Calculated properties

At the RPBE on r2SCAN+rVV10 geometries level, an MFM capacitor at V = 0 (film: Pca21 HfO2 (111), both electrodes: Ru (0001)) (6 cation planes thick, hcp Ru strained to fit the film, abrupt single-domain model, polarization counted from cubic fluorite, with 1/2 F added for each outermost cation at its top interface, polarized toward the top interface) (remark: not checked against measurements; includes any change in the interface's reconstruction) shows an energy change from the stoichiometric interface (relative to F2 at 0 K, uncorrected) of -3.19 eV per F added.
According to PBEsol on r2SCAN+rVV10 geometries, an MFM capacitor at V = 0 (film: Pca21 ZrO2 (001), both electrodes: W (110)) (8 cation planes thick, bcc W strained to fit the film, abrupt single-domain model, polarization counted from cubic fluorite, with 1/2 F added for each outermost cation at its top interface, polarized toward the top interface) (remark: not checked against measurements; includes any change in the interface's reconstruction) has an energy change from the stoichiometric interface (relative to F2 at 0 K, uncorrected) of -3.79 eV per F added.